First-principles data

The H_{Te} defect in zinc telluride ZnTe (under the most favorable growth conditions for the defect) was studied in r2SCAN+rVV10 with HSE06 band edges, where its energy of formation for net charge +1 with the electron chemical potential at the VBM equals 1.74 eV, its energy of formation for net charge 0 with the electron chemical potential at the VBM equals 3.45 eV, its energy of formation for net charge -1 with the electron chemical potential at the VBM equals 4.31 eV, its energy of formation for net charge -2 with the electron chemical potential at the VBM equals 6.03 eV and its energy of formation for net charge -3 with the electron chemical potential at the VBM equals 8.34 eV.
Sn on As's site in LaAs2 (space group P21/c) (site 4e at 0.28 0.62 0.45, in the growth that favours it most) was studied in r2SCAN+rVV10 with HSE06 band edges, where its energy of formation for net charge +1 with the electron chemical potential at the VBM equals 1.44 eV, its energy of formation for net charge 0 with the electron chemical potential at the VBM equals 1.22 eV and its energy of formation for net charge -1 with the electron chemical potential at the VBM equals 1.38 eV.
Within r2SCAN with HSE06 band edges, the La_{Sr} defect in tetragonal strontium copper oxide SrCu2O2 (space group I4_1/amd, No. 141) (under the most favorable growth conditions for the defect) is found to have an energy of formation for net charge +1 with the electron chemical potential at the VBM of -0.35 eV and an energy of formation for net charge -1 with the electron chemical potential at the VBM of 5.73 eV.
Within r2SCAN+rVV10 with HSE06 band edges, interstitial Er in Er2MgSe4 (space group Fd-3m) (in the growth that favours it most) (remark: further charges may be stable) is found to have an energy of formation for net charge +3 with the electron chemical potential at the VBM of -4.05 eV, an energy of formation for net charge +2 with the electron chemical potential at the VBM of -2.42 eV, an energy of formation for net charge +1 with the electron chemical potential at the VBM of -0.35 eV and an energy of formation for net charge 0 with the electron chemical potential at the VBM of 1.80 eV.
Within r2SCAN+rVV10 with HSE06 band edges, Mg on Cu's site in BaYCuSe3 (space group Cmcm) (in the growth that favours it most) (remark: further charges may be stable) is found to have an energy of formation for net charge +1 with the electron chemical potential at the VBM of -0.54 eV and an energy of formation for net charge 0 with the electron chemical potential at the VBM of 1.19 eV.
Tm on Zn's site in MgZn3O4 (space group Cm) (site 2a at 0.25 0 0.91, in the growth that favours it most) was studied in r2SCAN with HSE06 band edges, where its energy of formation for net charge +1 with the electron chemical potential at the VBM equals -1.65 eV and its energy of formation for net charge 0 with the electron chemical potential at the VBM equals 1.38 eV.
Within r2SCAN with HSE06 band edges, Cd vacancy in Cd4BeS5 (space group I-4) (in the growth that favours it most) (remark: further charges may be stable) is found to have an energy of formation for net charge +4 with the electron chemical potential at the VBM of 0.76 eV, an energy of formation for net charge +3 with the electron chemical potential at the VBM of 0.86 eV, an energy of formation for net charge +2 with the electron chemical potential at the VBM of 0.86 eV, an energy of formation for net charge 0 with the electron chemical potential at the VBM of 2.33 eV, an energy of formation for net charge -1 with the electron chemical potential at the VBM of 3.29 eV and an energy of formation for net charge -2 with the electron chemical potential at the VBM of 4.56 eV.
Within r2SCAN with HSE06 band edges, the Y_{Ba} defect in tetragonal barium platinum sulfide BaPt2S3 (space group P4_12_12, No. 92) (under the most favorable growth conditions for the defect) is found to have an energy of formation for net charge +1 with the electron chemical potential at the VBM of 0.95 eV and an energy of formation for net charge 0 with the electron chemical potential at the VBM of 2.97 eV.